When Al(pentane-2,4-dionato)I2 adsorbate on CoAl(110) with mixed Al/Co termination (acac: acetylacetonate) is calculated with rev-vdW-DF2 (remark: this method missed its lab check; an adsorbate has partly split; some starts fell apart, so it may be short-lived), the ΔE_ads (negative for stable adsorption) is -3.38 eV and the formation energy referenced to solid Al and gas-phase CH4, H2O, HI and H2 is -1.97 eV.
When initially bare Si(111), with adatoms and rest atoms (2×2), after adsorbing 5.2 H per nm² (1.53 nm² cell) is calculated with r2SCAN+rVV10 (remark: a rebuilt layer, which a real surface needn't reach), the number of broken back bonds per cell is 7.
When isopropoxodimethylaluminium adsorbed on a full inhibitor layer of bis(dimethylamino)dimethylsilane (bound by SiMe2(NMe2)2 → SiC6H17N2* + ½ H2; 1.9 per nm²), less one molecule per cell, on clean Ru(0001) surface (1.57 nm² surface unit cell) is calculated with transition-state theory on rev-vdW-DF2//r2SCAN+rVV10 (remark: not checked against measurements; with estimated vibrations), the Arrhenius activation energy for molecular desorption (250 °C) is 1.93 eV, the common logarithm of k_des in s⁻¹ for the molecularly adsorbed species leaving intact at 150 °C is -3.4, the common logarithm of k_des in s⁻¹ for the molecularly adsorbed species leaving intact at 250 °C is 1.0 and the common logarithm of k_des in s⁻¹ for the molecularly adsorbed species leaving intact at 350 °C is 4.0.
We ran PBEsol ΔSCF on r2SCAN+rVV10 geometries on an F atom (bonded to 3 Co of the surface; one of 2 alike) of reacted F2 (split into 2 × F (on Co)) on clean Co(0001) surface (adsorbate coverage of 1.19 per nm²) (remark: its lab check passed, but had no case like this; other products may be lower) and found that its binding energy Eb of the fluorine 1s level with respect to the Fermi energy after calibration to one experimental line is 683.86 eV.
We ran DFT (r2SCAN) on interstitial N (N(i)) diffusion in 3C-gallium(III) phosphide (path: the lowest for long-range travel, charge 0) (remark: not checked against measurements) and found that its lowest eigenvalue of the saddle-point elastic dipole tensor relative to the orientation-averaged ground state (positive for lattice expansion) is -4.8 eV, its middle eigenvalue of ΔP = P_saddle − ⟨P_ground state⟩, with ⟨ ⟩ the average over orientations (positive for lattice expansion) is -1.8 eV and its ΔP_max, largest principal elastic dipole of the transition state after subtracting the orientation-averaged ground-state dipole (positive for dilatation of the crystal) is 5.3 eV.
We ran r2SCAN+rVV10 on an MIM capacitor of t-phase (P42/nmc) ZrO2 (100) with its Ti-terminated TiN(111) top and bottom electrodes shorted (8 cation planes thick, clamped to the polar phase's lattice, pseudocubic indices, fourfold axis in the plane along the polar phase's long axis, rock-salt TiN strained to fit the film, abrupt single-domain model, at the narrower of its two interfaces) (remark: not checked against measurements) and found that its distance between the film's outermost cation plane and the first electrode plane is 2.66 Å, its vertical buckling in the electrode's terminating layer at the interface is 0.17 Å, its areal Bader charge density of the nearer half of the electrode is 5.82 e/nm², its average net charge on the film's outermost oxygen atoms from Bader analysis is -1.41 e and its max. height of film O above the film's terminating cation layer is 1.52 Å.
We ran HSE06 at r2SCAN's lattice on Ge on La's site next to N on O's site in hexagonal La2O3 [P-3m1] (charge +2, at a 4-fold site of O, C1 symmetry) (remark: further local modes may be missing) and found that its nitrogen–oxygen bond distance in the defect center is 1.488 Å.
When the (10-15) twin boundary in WC-type WC is calculated with DFT-PBEsol (remark: not checked against measurements; a lower structure may exist), the separation work is 6.71 J m-2.